Relaxed structures from a DFT study of interstitial H in amorphous In-Hf oxide (In:Hf = 5:1)

They can include metastable forms and reference structures, such as a clean host or a free molecule. Learned potentials proposed many of the starting structures, and made any amorphous part.

A periodic cell (HHf10In50O95, charge +1), relaxed in HSE06:
156
Lattice="12.6214 0 0 0 12.6214 0 0 0 12.6214" pbc="T T T"
O 1.876 0.448 0.029
O 2.342 6.506 0.046
O 4.914 11.487 0.029
O 7.933 0.669 0.08
O 6.674 3.601 0.134
O 3.956 8.913 0.254
In 9.808 12.34 0.293
O 0.598 3.398 0.357
O 9.645 10.269 0.434
In 2.527 2.419 0.579
In 0.544 5.727 0.678
In 2.988 10.82 0.676
In 5.988 0.442 0.806
O 12.188 7.869 0.842
O 5.364 6.18 0.93
O 8.313 5.723 1.016
O 0.989 10.392 1.085
In 0.341 12.321 1.169
O 4.569 1.823 1.323
O 3.364 4.305 1.323
In 10.141 6.906 1.332
O 11.224 0.694 1.487
In 11.408 3.014 1.54
In 3.614 7.228 1.61
O 11.364 5.263 1.708
In 5.379 3.93 1.754
O 6.832 10.204 1.806
O 9.34 2.816 1.911
In 6.912 7.228 1.963
O 8.749 8.117 2.235
Hf 8.857 10.087 2.359
In 0.22 9.016 2.458
O 3.471 11.504 2.606
O 9.012 12.164 2.552
O 2.136 2.288 2.681
In 8.46 4.432 2.74
O 1.029 5.359 2.72
O 2.195 8.311 2.659
O 11.049 10.241 2.943
O 5.364 8.275 3.015
O 5.882 12.553 2.986
O 6.972 2.565 3.119
In 4.002 1.155 3.241
O 6.522 5.255 3.228
Hf 2.659 4.355 3.313
Hf 5.283 10.415 3.272
O 0.425 12.516 3.372
O 9.758 5.856 3.54
O 3.626 6.123 3.604
In 10.921 12.367 3.61
In 7.788 0.775 3.663
O 11.784 3.071 3.688
O 4.512 3.27 3.747
O 11.596 7.692 3.752
Hf 11.938 5.701 3.866
In 2.024 11.265 4.327
In 0.919 1.849 4.376
O 9.032 9.874 4.398
O 0.677 9.589 4.55
In 5.283 6.851 4.723
In 2.171 7.868 4.654
O 3.737 10.037 4.711
O 2.765 0.646 4.834
O 9.626 1.042 4.838
Hf 6.29 3.612 4.762
O 6.477 10.449 4.793
O 1.812 3.683 5.016
O 8.361 4.001 5.002
Hf 11.045 9.327 4.965
In 10.267 3.023 5.201
O 0.862 6.35 5.193
O 7.242 7.446 5.26
In 8.945 6.18 5.42
O 10.928 11.35 5.492
H 6.85 11.861 5.463
O 11.064 5.033 5.613
O 7.284 0.098 5.722
O 5.571 5.11 5.841
Hf 7.749 9.312 5.889
O 3.758 7.649 6.033
O 12.617 1.091 6.101
O 9.713 8.238 6.159
O 5.814 2.588 6.411
O 1.825 11.284 6.537
In 1.556 4.985 6.618
In 4.195 10.117 6.717
In 9.273 12.445 6.751
In 12.43 11.685 6.905
In 2.756 0.498 7.005
O 4.559 12.184 6.959
O 11.903 9.436 7.133
O 6.059 9.322 7.218
O 10.377 2.871 7.292
O 8.58 10.508 7.409
In 6.112 0.831 7.488
O 9.08 5.985 7.462
O 1.981 2.245 7.631
O 3.373 5.072 7.648
Hf 5.314 4.264 7.703
In 10.946 5.093 7.731
In 12.397 2.166 7.882
O 1.498 7.037 7.918
O 10.92 0.069 8.037
O 0.189 4.277 7.953
Hf 3.668 7.069 8.041
O 5.545 6.372 8.244
In 10.2 8.555 8.229
O 8.126 0.994 8.334
In 1.004 9.2 8.342
O 3.126 9.171 8.31
O 7.195 4.182 8.359
In 8.845 3.006 8.807
In 7.521 6.31 8.767
O 4.813 2.647 8.892
O 11.288 6.849 8.983
In 6.84 9.977 9.01
O 0.42 11.225 8.998
O 6.227 12.046 9.114
O 8.237 8.32 9.246
O 2.985 0.412 9.535
In 2.678 2.596 9.532
O 10.509 4.089 9.641
In 0.846 6.33 9.769
In 11.069 11.64 9.825
O 0.355 1.735 9.932
O 3.241 6.915 10.063
O 10.586 9.629 10.101
O 1.729 4.439 10.269
O 5.108 9.742 10.342
Hf 7.663 0.282 10.422
O 0.896 8.479 10.414
In 4.49 11.892 10.453
O 7.852 2.395 10.57
O 8.265 5.668 10.58
In 1.297 12.36 10.622
In 10.287 5.961 10.674
O 9.64 0.075 10.84
O 5.335 5.003 10.773
In 3.16 8.816 10.812
In 5.673 2.925 10.87
In 12.284 3.423 11.008
O 7.579 10.748 10.957
O 5.794 0.843 11.231
O 2.666 10.814 11.173
O 3.558 2.942 11.434
O 12.23 5.585 11.362
In 8.824 9.073 11.359
In 3.383 5.177 11.464
O 12.143 11.454 11.701
In 12.034 9.189 11.794
O 10.177 7.621 11.923
In 6.826 5.805 12.026
O 10.617 2.945 12.18
O 7.151 8.028 12.324
In 5.949 9.691 12.365
In 8.608 2.767 12.544

A periodic cell (HHf10In50O95, charge +1), relaxed in r2SCAN:
156
Lattice="12.6214 0 0 0 12.6214 0 0 0 12.6214" pbc="T T T"
O 1.885 0.447 0.04
O 2.312 6.51 0.045
O 4.897 11.502 0.047
O 7.921 0.688 0.061
O 6.67 3.59 0.189
O 3.922 8.93 0.23
In 9.787 12.354 0.288
O 0.61 3.403 0.377
O 9.678 10.262 0.444
In 2.524 2.426 0.634
In 2.956 10.853 0.638
In 0.543 5.728 0.732
In 5.997 0.448 0.834
O 12.169 7.847 0.849
O 5.338 6.146 0.931
O 8.295 5.726 1.043
O 0.916 10.358 0.974
In 0.323 12.326 1.17
O 4.56 1.833 1.351
O 3.324 4.326 1.412
In 10.128 6.902 1.371
O 11.207 0.71 1.502
In 11.424 3.01 1.56
In 3.613 7.23 1.601
O 11.364 5.249 1.742
In 5.351 3.939 1.793
O 6.814 10.17 1.792
O 9.356 2.847 1.913
In 6.897 7.249 1.945
O 8.738 8.122 2.297
In 0.189 9.025 2.448
Hf 8.841 10.099 2.364
O 8.945 12.177 2.524
O 2.151 8.299 2.603
O 3.378 11.503 2.598
O 2.12 2.286 2.745
In 8.404 4.414 2.762
O 1.009 5.306 2.789
O 5.281 8.218 2.946
O 11.027 10.272 2.927
O 5.821 12.486 2.995
O 6.99 2.479 3.21
Hf 5.221 10.354 3.216
In 3.983 1.113 3.267
O 6.474 5.229 3.254
Hf 2.654 4.347 3.404
O 0.398 12.524 3.4
O 9.743 5.824 3.553
In 10.87 12.402 3.571
O 11.819 3.011 3.736
O 3.573 6.138 3.684
O 11.52 7.717 3.711
In 7.7 0.62 3.832
O 4.491 3.235 3.796
Hf 11.915 5.751 3.877
In 1.982 11.241 4.326
In 0.914 1.817 4.434
O 9.016 9.985 4.413
O 0.615 9.593 4.529
In 2.249 7.938 4.625
O 3.617 9.896 4.641
In 5.305 6.809 4.727
O 6.329 10.234 4.74
O 9.693 1.074 4.809
Hf 6.274 3.54 4.817
O 2.745 0.582 4.867
O 8.319 4.058 5.048
Hf 11.025 9.357 4.956
In 10.2 3.077 5.139
O 1.848 3.664 5.173
O 0.833 6.475 5.168
O 7.235 7.475 5.258
In 8.937 6.214 5.443
O 10.961 11.398 5.499
O 11.084 5.057 5.626
O 5.522 5.058 5.849
O 7.45 12.562 5.791
Hf 7.716 9.368 5.878
O 3.806 7.669 6.086
O 9.706 8.234 6.101
O 0.437 1.038 6.416
O 5.821 2.502 6.462
H 2.397 2.855 6.581
In 1.466 5.18 6.646
O 1.837 11.086 6.583
In 4.216 9.992 6.652
In 9.286 12.423 6.75
In 12.449 11.633 6.93
O 4.541 12.043 6.93
In 2.721 0.352 7.061
O 11.874 9.432 7.132
O 10.259 2.874 7.24
O 6.099 9.294 7.249
In 6.197 0.612 7.316
O 2.736 2.392 7.382
O 9.119 6.037 7.508
O 8.683 10.405 7.507
Hf 5.259 4.199 7.722
O 3.33 5.098 7.655
In 10.978 5.086 7.749
O 0.196 4.092 7.845
O 1.46 7.033 7.931
O 10.939 0.14 8.043
In 12.099 2.085 7.958
Hf 3.696 7.046 8.079
In 10.147 8.553 8.216
O 7.17 4.195 8.307
O 5.537 6.34 8.271
In 1.025 9.218 8.297
O 8.136 0.966 8.401
O 3.146 9.136 8.37
In 8.782 3.01 8.813
In 7.513 6.278 8.794
O 4.783 2.751 9.041
O 11.32 6.842 9.002
In 6.866 9.954 9.04
O 0.388 11.231 9.01
O 6.219 12.023 9.098
O 8.229 8.265 9.331
O 2.924 0.457 9.393
In 2.664 2.67 9.497
O 10.557 4.032 9.619
In 11.024 11.615 9.824
O 0.469 1.792 9.85
In 0.861 6.429 9.869
O 3.19 6.896 10.088
O 10.599 9.605 10.141
O 1.685 4.455 10.243
O 5.113 9.742 10.343
Hf 7.64 0.298 10.409
O 0.911 8.554 10.434
In 4.476 11.924 10.397
O 7.826 2.419 10.595
O 8.28 5.532 10.587
In 1.274 12.406 10.605
In 10.286 5.944 10.684
O 9.626 0.1 10.825
O 5.337 5.035 10.803
In 3.164 8.852 10.771
In 5.657 2.94 10.947
In 12.329 3.456 11.011
O 7.583 10.755 10.986
O 2.678 10.887 11.113
O 5.759 0.838 11.228
O 12.227 5.603 11.406
In 8.828 9.063 11.391
O 3.509 2.968 11.477
In 3.38 5.181 11.489
O 12.118 11.559 11.695
In 12.06 9.257 11.855
In 6.838 5.8 12.04
O 10.133 7.577 11.957
O 10.654 2.919 12.17
O 7.133 8.013 12.352
In 5.938 9.707 12.36
In 8.627 2.786 12.546

A periodic cell (HHf10In50O95, charge +1), relaxed in HSE06:
156
Lattice="12.6214 0 0 0 12.6214 0 0 0 12.6214" pbc="T T T"
O 1.86 0.479 0.027
O 7.898 0.695 0.078
O 2.335 6.472 0.054
O 4.91 11.505 0.056
O 6.653 3.586 0.183
O 3.932 8.927 0.221
In 9.752 12.365 0.326
O 0.593 3.412 0.366
O 9.655 10.286 0.446
In 2.514 2.442 0.646
In 0.552 5.717 0.716
In 2.973 10.833 0.657
In 5.982 0.457 0.848
O 12.186 7.883 0.816
O 5.362 6.173 0.952
O 0.949 10.385 1.019
O 8.272 5.762 1.06
In 0.323 12.333 1.158
In 10.134 6.909 1.349
O 4.552 1.82 1.372
O 3.342 4.306 1.445
O 11.204 0.704 1.493
In 11.398 3.029 1.549
In 3.623 7.216 1.597
O 11.37 5.281 1.718
In 5.353 3.928 1.799
O 6.816 10.131 1.819
O 9.33 2.896 1.889
In 6.903 7.347 1.882
O 8.768 8.123 2.279
In 0.206 9.018 2.442
Hf 8.866 10.095 2.373
O 8.96 12.167 2.54
O 2.16 8.271 2.599
O 3.394 11.489 2.611
O 2.122 2.279 2.752
In 8.408 4.452 2.766
O 1.013 5.276 2.772
O 11.033 10.264 2.938
O 5.29 8.21 2.959
O 5.826 12.465 3.004
O 6.989 2.417 3.24
Hf 5.231 10.353 3.238
In 3.983 1.111 3.287
O 6.459 5.143 3.264
Hf 2.661 4.338 3.42
O 0.404 12.525 3.374
O 9.757 5.831 3.555
In 10.893 12.392 3.591
O 11.8 3.066 3.702
O 3.59 6.124 3.679
O 11.551 7.71 3.703
In 7.718 0.593 3.844
O 4.491 3.204 3.82
Hf 11.923 5.732 3.865
In 1.976 11.256 4.334
In 0.893 1.832 4.408
O 9.016 9.948 4.413
O 0.636 9.591 4.517
In 2.27 7.928 4.612
In 5.333 6.77 4.701
O 3.604 9.909 4.659
O 9.709 1.067 4.797
Hf 6.291 3.507 4.809
O 6.309 10.211 4.791
O 2.745 0.592 4.895
O 8.344 4.036 5.027
Hf 11.045 9.34 4.954
O 0.865 6.458 5.144
In 10.224 3.056 5.158
O 1.859 3.644 5.196
O 7.255 7.453 5.243
In 8.949 6.198 5.438
O 10.941 11.366 5.502
O 11.09 5.056 5.625
O 7.489 12.563 5.803
O 5.572 5.047 5.854
Hf 7.741 9.336 5.884
O 3.843 7.657 6.057
O 9.731 8.221 6.119
O 0.116 1.079 6.213
O 5.809 2.491 6.489
In 1.462 5.18 6.634
In 4.309 9.952 6.615
O 1.784 11.172 6.572
H 2.265 2.78 6.662
In 9.316 12.408 6.756
In 12.419 11.679 6.925
O 4.598 12.011 6.928
In 2.806 0.3 7.085
O 11.898 9.448 7.144
In 6.245 0.604 7.313
O 10.287 2.888 7.263
O 6.142 9.254 7.282
O 2.257 2.239 7.484
O 9.079 5.998 7.488
O 8.696 10.398 7.502
O 3.339 5.087 7.606
Hf 5.295 4.234 7.721
In 10.944 5.095 7.744
In 12.191 2.131 7.904
O 0.175 4.171 7.863
O 1.472 7.041 7.921
O 10.934 0.131 8.069
Hf 3.684 7.042 8.051
In 10.165 8.597 8.222
O 5.537 6.339 8.283
O 3.157 9.146 8.304
In 1.045 9.253 8.286
O 8.151 0.969 8.415
O 7.176 4.18 8.364
In 8.802 3.004 8.82
In 7.517 6.291 8.8
O 4.687 2.802 9.012
O 11.292 6.857 8.987
In 6.885 9.961 9.049
O 0.405 11.257 9.007
O 6.237 12.029 9.104
O 8.252 8.279 9.329
O 2.954 0.437 9.418
In 2.63 2.658 9.54
O 10.53 4.067 9.633
In 0.838 6.428 9.829
In 11.044 11.639 9.848
O 0.453 1.814 9.852
O 3.207 6.925 10.068
O 10.612 9.628 10.149
O 1.693 4.479 10.229
O 5.113 9.764 10.337
Hf 7.646 0.307 10.421
O 0.927 8.553 10.402
In 4.493 11.922 10.412
O 7.819 2.42 10.598
O 8.268 5.595 10.604
In 1.297 12.393 10.611
In 10.28 5.97 10.67
O 5.333 5.027 10.824
In 3.18 8.861 10.762
O 9.625 0.081 10.864
In 5.632 2.941 10.921
In 12.294 3.462 11.009
O 7.579 10.748 10.987
O 2.695 10.882 11.138
O 5.752 0.851 11.22
In 3.369 5.193 11.437
O 12.227 5.611 11.382
In 8.842 9.077 11.393
O 3.497 2.98 11.491
O 12.165 11.521 11.685
In 12.091 9.259 11.821
O 10.128 7.583 11.954
In 6.831 5.785 12.058
O 10.632 2.929 12.172
O 7.129 8.038 12.341
In 5.94 9.721 12.348
In 8.605 2.788 12.544

A periodic cell (HHf10In50O95, charge +1), relaxed in r2SCAN:
156
Lattice="12.6214 0 0 0 12.6214 0 0 0 12.6214" pbc="T T T"
O 1.892 0.408 0.039
O 2.334 6.567 0.03
O 7.908 0.71 0.064
O 6.648 3.62 0.124
O 3.939 8.94 0.228
In 9.762 12.374 0.325
O 0.613 3.432 0.363
O 9.689 10.278 0.467
In 2.517 2.402 0.56
In 2.96 10.871 0.614
In 0.555 5.761 0.721
In 5.988 0.457 0.805
O 5.339 6.153 0.916
O 12.179 7.833 0.897
O 8.313 5.707 1.019
O 0.927 10.301 0.95
In 0.304 12.272 1.143
O 4.565 1.847 1.312
O 3.325 4.328 1.299
In 10.147 6.877 1.364
O 11.217 0.707 1.518
In 11.412 3.008 1.536
In 3.633 7.268 1.605
In 5.364 3.938 1.749
O 6.838 10.179 1.732
O 11.397 5.233 1.752
O 9.339 2.837 1.892
In 6.913 7.243 1.922
O 8.756 8.105 2.275
Hf 8.836 10.08 2.378
In 0.232 9.011 2.487
O 8.959 12.155 2.545
O 2.116 2.251 2.631
O 3.378 11.518 2.564
O 2.213 8.328 2.69
In 8.435 4.416 2.763
O 1.058 5.463 2.811
O 5.308 8.232 2.94
O 11.073 10.215 2.941
O 5.824 12.506 2.968
In 3.967 1.11 3.217
O 6.983 2.483 3.192
O 6.495 5.241 3.23
Hf 5.262 10.388 3.219
Hf 2.667 4.337 3.265
O 0.416 12.446 3.352
O 9.773 5.849 3.534
In 10.887 12.354 3.583
O 11.799 3.107 3.698
O 4.493 3.265 3.733
O 3.601 6.111 3.654
In 7.704 0.631 3.825
O 11.671 7.647 3.847
Hf 11.925 5.658 3.911
In 0.873 1.764 4.301
In 2.033 11.216 4.342
O 9.096 9.908 4.412
In 2.147 7.682 4.636
O 0.689 9.555 4.59
O 6.528 10.282 4.618
In 5.311 6.85 4.707
O 3.795 10.093 4.69
O 2.733 0.617 4.834
O 9.7 1.061 4.784
Hf 6.268 3.573 4.773
O 1.82 3.552 4.901
O 8.326 4.044 5.023
Hf 11.071 9.326 4.995
In 10.218 3.032 5.182
O 7.25 7.481 5.266
In 8.946 6.207 5.429
O 0.887 6.223 5.476
O 10.947 11.367 5.496
O 11.02 5.023 5.633
O 7.455 0.013 5.807
O 5.542 5.099 5.839
Hf 7.754 9.368 5.868
O 3.768 7.69 6.024
O 9.744 8.216 6.145
O 0.115 1.081 6.158
O 5.798 2.565 6.441
O 1.854 11.236 6.609
In 1.675 4.498 6.661
In 4.191 10.144 6.708
In 9.3 12.446 6.753
In 12.438 11.704 6.895
In 2.725 0.552 7.012
H 0.946 6.93 7.001
O 4.518 12.205 6.967
O 6.088 9.392 7.191
O 11.916 9.478 7.152
In 6.219 0.69 7.339
O 10.333 2.876 7.286
O 9.073 5.995 7.485
O 8.704 10.42 7.498
O 2.022 2.409 7.565
Hf 5.323 4.252 7.714
O 3.367 5.126 7.659
In 10.945 5.124 7.741
In 12.282 2.132 7.923
O 1.39 7.213 7.854
O 10.942 0.153 8.048
O 0.156 4.252 7.994
Hf 3.723 7.092 8.001
O 5.559 6.438 8.232
In 10.175 8.644 8.236
O 3.162 9.172 8.343
O 8.142 0.994 8.409
O 7.18 4.203 8.372
In 1.052 9.392 8.37
In 8.836 3.021 8.827
In 7.528 6.323 8.796
O 4.727 2.75 8.928
O 11.311 6.888 8.99
In 6.872 9.964 9.02
O 0.392 11.322 9.012
O 6.236 12.021 9.088
O 8.244 8.302 9.323
O 2.95 0.456 9.446
In 2.639 2.64 9.537
O 10.523 4.107 9.651
In 0.815 6.423 9.815
In 11.032 11.681 9.843
O 0.399 1.775 9.931
O 3.095 6.904 9.979
O 10.605 9.661 10.151
O 1.68 4.487 10.264
O 5.119 9.713 10.326
Hf 7.642 0.308 10.41
O 0.894 8.557 10.422
In 4.482 11.911 10.381
O 7.826 2.436 10.582
O 8.272 5.598 10.591
In 1.289 12.422 10.622
O 5.308 5.057 10.737
In 10.279 6.001 10.682
In 3.164 8.817 10.793
O 9.619 0.123 10.859
In 5.656 2.955 10.859
In 12.293 3.486 11.004
O 7.579 10.768 10.986
O 2.669 10.849 11.091
O 5.76 0.865 11.191
O 3.531 2.97 11.439
O 12.215 5.639 11.407
In 8.839 9.098 11.403
In 3.359 5.197 11.469
O 12.127 11.557 11.711
In 12.064 9.259 11.885
In 6.815 5.806 12.017
O 10.171 7.631 11.965
O 10.638 2.92 12.164
O 7.142 8.011 12.337
In 5.954 9.718 12.345
In 8.609 2.813 12.531
O 4.897 11.517 12.618

A periodic cell (HHf10In50O95, charge +1), relaxed in HSE06:
156
Lattice="12.6214 0 0 0 12.6214 0 0 0 12.6214" pbc="T T T"
O 1.856 0.429 0.042
O 2.333 6.525 0.041
O 7.904 0.707 0.077
O 6.653 3.627 0.14
O 3.943 8.933 0.208
In 9.744 12.358 0.329
O 0.593 3.438 0.364
O 9.652 10.284 0.474
In 2.505 2.414 0.563
In 2.962 10.85 0.611
In 0.549 5.744 0.723
In 5.98 0.461 0.804
O 5.361 6.19 0.937
O 12.181 7.852 0.882
O 8.294 5.769 1.031
O 0.937 10.32 0.979
In 0.297 12.274 1.15
O 4.568 1.848 1.309
O 3.335 4.319 1.324
In 10.15 6.895 1.341
O 11.197 0.686 1.502
In 11.386 3.018 1.538
In 3.632 7.255 1.593
In 5.356 3.953 1.748
O 6.83 10.117 1.717
O 11.385 5.255 1.752
O 9.313 2.904 1.887
In 6.909 7.366 1.851
O 8.779 8.109 2.277
Hf 8.837 10.079 2.397
In 0.242 9.007 2.483
O 2.112 2.246 2.626
O 3.373 11.482 2.552
O 8.953 12.144 2.572
O 2.21 8.29 2.688
In 8.434 4.484 2.759
O 1.045 5.431 2.812
O 11.077 10.211 2.942
O 5.811 12.479 2.945
O 5.303 8.219 2.958
In 3.974 1.114 3.2
O 6.474 5.155 3.226
Hf 5.263 10.38 3.221
O 6.984 2.393 3.257
Hf 2.665 4.317 3.275
O 0.398 12.459 3.352
O 9.78 5.876 3.553
In 10.882 12.344 3.592
O 11.773 3.064 3.689
O 4.486 3.234 3.74
O 3.602 6.09 3.651
In 7.686 0.567 3.863
Hf 11.92 5.662 3.917
O 11.704 7.649 3.856
In 0.86 1.756 4.288
In 2.045 11.207 4.33
O 9.127 9.893 4.425
In 2.15 7.63 4.62
O 0.714 9.558 4.568
O 6.594 10.286 4.564
In 5.317 6.824 4.697
O 3.84 10.149 4.718
O 2.736 0.606 4.792
O 9.708 1.037 4.812
Hf 6.278 3.545 4.758
O 1.804 3.529 4.906
O 8.334 4.057 5.002
Hf 11.089 9.327 4.996
In 10.193 3.023 5.178
O 7.247 7.476 5.277
In 8.943 6.211 5.439
O 0.896 6.202 5.481
O 10.977 11.362 5.501
O 11.016 5.002 5.628
O 5.556 5.087 5.833
O 7.46 12.613 5.842
Hf 7.76 9.366 5.863
O 3.765 7.677 6
O 0.189 1.072 6.198
O 9.757 8.214 6.155
O 5.814 2.565 6.464
O 1.862 11.262 6.589
In 1.683 4.47 6.666
In 4.18 10.198 6.732
In 9.31 12.435 6.765
In 2.699 0.588 6.943
In 12.453 11.698 6.904
H 0.957 6.913 7.01
O 4.491 12.251 7.016
O 6.084 9.449 7.176
O 11.931 9.475 7.163
In 6.223 0.693 7.347
O 10.322 2.861 7.284
O 9.073 5.985 7.484
O 8.712 10.421 7.489
O 2.066 2.419 7.581
O 3.372 5.133 7.629
Hf 5.333 4.258 7.706
In 10.94 5.111 7.732
In 12.268 2.127 7.926
O 1.389 7.202 7.861
O 0.139 4.222 7.957
Hf 3.717 7.092 7.974
O 10.948 0.129 8.05
O 5.557 6.439 8.236
In 10.177 8.645 8.231
O 3.147 9.176 8.316
O 8.145 1.002 8.421
O 7.185 4.214 8.385
In 1.044 9.381 8.384
In 8.826 3.025 8.827
In 7.529 6.33 8.79
O 4.723 2.801 8.965
O 11.307 6.876 8.979
In 6.877 9.983 9.008
O 0.402 11.317 9.017
O 6.239 12.038 9.099
O 8.24 8.316 9.299
O 2.948 0.477 9.519
In 2.646 2.634 9.55
O 10.509 4.111 9.644
In 0.809 6.425 9.816
In 11.042 11.674 9.849
O 0.374 1.785 9.926
O 3.101 6.928 9.968
O 10.606 9.659 10.14
O 1.677 4.5 10.238
O 5.114 9.747 10.305
Hf 7.645 0.321 10.414
O 0.892 8.548 10.416
In 4.484 11.937 10.392
O 7.829 2.443 10.592
O 8.269 5.651 10.596
In 1.291 12.416 10.633
In 10.28 6.007 10.665
O 5.308 5.068 10.786
In 3.185 8.834 10.77
O 9.62 0.096 10.869
In 5.647 2.97 10.88
In 12.274 3.48 11.01
O 7.578 10.76 10.971
O 2.672 10.845 11.103
O 5.766 0.882 11.199
In 3.345 5.209 11.428
O 12.209 5.631 11.4
In 8.843 9.104 11.389
O 3.513 2.996 11.452
O 12.143 11.516 11.702
O 10.17 7.636 11.948
In 12.076 9.253 11.868
In 6.821 5.808 12.032
O 10.624 2.927 12.175
O 7.134 8.035 12.307
In 5.952 9.738 12.313
In 8.599 2.799 12.542
O 4.897 11.523 12.614

A periodic cell (HHf10In50O95, charge +1), relaxed in r2SCAN:
156
Lattice="12.6214 0 0 0 12.6214 0 0 0 12.6214" pbc="T T T"
O 2.339 6.568 0.037
O 4.915 11.513 0.044
O 1.912 0.407 0.064
O 7.905 0.706 0.095
O 6.602 3.598 0.138
O 0.555 3.366 0.322
O 3.947 8.947 0.276
In 9.733 12.349 0.403
O 9.679 10.266 0.484
In 2.519 2.401 0.592
In 0.539 5.816 0.692
In 2.965 10.873 0.661
In 5.988 0.457 0.853
O 5.329 6.147 0.916
O 12.185 7.857 0.864
O 8.294 5.685 1.029
O 0.93 10.33 0.987
In 0.313 12.297 1.162
O 4.548 1.828 1.346
O 3.311 4.316 1.308
In 10.127 6.877 1.391
O 11.223 0.732 1.527
In 11.509 2.989 1.586
In 3.618 7.257 1.628
O 9.442 2.926 1.746
O 11.376 5.221 1.667
In 5.34 3.954 1.765
O 6.826 10.204 1.819
In 6.905 7.197 1.962
O 8.73 8.104 2.293
Hf 8.85 10.074 2.406
In 0.202 9.021 2.481
O 3.402 11.52 2.622
O 8.975 12.163 2.556
O 2.108 2.296 2.698
O 1.034 5.364 2.718
O 2.172 8.321 2.658
In 8.454 4.38 2.772
O 5.307 8.231 2.954
O 11.042 10.256 2.96
O 5.832 12.509 3.027
O 7.07 2.494 3.157
O 6.511 5.231 3.233
Hf 5.235 10.365 3.248
In 3.969 1.123 3.265
Hf 2.653 4.366 3.333
O 0.433 12.504 3.364
O 9.778 5.818 3.525
O 3.623 6.119 3.629
In 10.92 12.391 3.634
O 11.816 3.149 3.709
O 4.52 3.253 3.742
O 11.557 7.684 3.735
In 7.717 0.618 3.856
Hf 11.956 5.694 3.877
In 0.932 1.86 4.423
O 9.023 9.934 4.432
In 1.989 11.278 4.363
O 0.634 9.592 4.579
In 5.316 6.817 4.721
In 2.22 7.931 4.675
O 3.629 9.942 4.684
O 9.685 1.087 4.779
Hf 6.305 3.543 4.774
O 6.345 10.232 4.774
O 2.748 0.651 4.897
O 1.805 3.721 5.037
O 8.366 4.021 5.029
Hf 11.053 9.322 4.991
In 10.283 3.031 5.226
O 0.866 6.407 5.179
O 7.26 7.458 5.251
In 8.967 6.19 5.427
O 10.917 11.353 5.521
O 11.09 5.054 5.636
O 5.578 5.06 5.828
O 7.484 12.565 5.824
Hf 7.735 9.336 5.898
O 12.502 1.112 6.056
O 3.824 7.652 6.062
O 9.729 8.203 6.137
O 5.832 2.508 6.417
In 1.532 5.049 6.632
O 1.81 11.255 6.579
In 4.269 10.028 6.665
In 9.32 12.413 6.774
In 12.428 11.705 6.923
O 4.581 12.092 6.921
In 2.81 0.443 7.104
O 11.902 9.46 7.139
In 6.243 0.647 7.343
O 10.372 2.908 7.325
O 6.12 9.282 7.273
O 9.069 5.955 7.485
O 8.705 10.379 7.53
O 1.937 2.21 7.598
Hf 5.306 4.232 7.694
O 3.366 5.071 7.652
In 10.963 5.133 7.759
In 12.376 2.157 7.876
O 1.504 7.056 7.902
O 0.2 4.28 7.993
O 10.94 0.123 8.08
Hf 3.693 7.057 8.063
O 5.555 6.352 8.236
In 10.164 8.652 8.24
In 1.043 9.249 8.316
O 3.171 9.165 8.332
O 8.167 0.977 8.433
O 7.172 4.158 8.375
In 8.849 3.025 8.823
In 7.519 6.286 8.797
O 4.729 2.704 8.906
O 11.293 6.915 8.985
O 0.412 11.245 9.019
In 6.892 9.946 9.063
O 6.256 12.011 9.102
O 8.254 8.268 9.361
O 3.003 0.413 9.476
In 2.652 2.635 9.497
O 10.546 4.119 9.694
In 0.864 6.412 9.794
O 0.379 1.747 9.944
In 11.057 11.671 9.87
O 3.229 6.901 10.076
O 10.608 9.658 10.181
O 1.716 4.474 10.281
Hf 7.664 0.295 10.426
O 0.924 8.533 10.429
O 5.149 9.724 10.378
In 4.513 11.886 10.427
O 7.848 2.433 10.593
O 8.275 5.567 10.6
In 1.315 12.391 10.614
In 10.278 6.041 10.661
In 5.639 2.929 10.847
O 5.324 5.019 10.755
In 3.175 8.819 10.822
O 9.691 0.203 10.921
In 12.386 3.528 10.928
O 7.636 10.797 10.997
O 2.686 10.838 11.145
O 5.796 0.849 11.207
H 10.551 1.756 11.439
O 3.521 2.935 11.436
O 12.227 5.636 11.379
In 8.846 9.087 11.425
In 3.389 5.179 11.519
O 12.161 11.55 11.72
In 12.106 9.272 11.866
O 10.635 2.587 11.956
In 6.813 5.809 12.02
O 10.147 7.605 11.995
O 7.146 8.018 12.368
In 5.95 9.703 12.409
In 8.527 2.807 12.541
